DFT results

r²SCAN predicts that In at the Σ11 (332)[1-10] symmetric tilt grain boundary in bcc Mo (one solute atom per 0.93 nm²) (remark: not checked against measurements) has an E_seg^FS (substitutional site in bulk Mo → as-cleaved surface site, negative = bound) of -1.87 eV.
r²SCAN predicts that Si at the coincidence interface of Mo(001) with TiN(001) (one solute atom per 0.79 nm², matched at 8:9 surface cells, rotated by 45°, TiN strained by -0.7% and -0.7%) (remark: not checked against measurements; an idealized interface, with no sites tried inside the TiN) has an E_seg,FS (solute, bulk Mo substitutional site to TiN fracture surface, negative if bound) of 1.15 eV.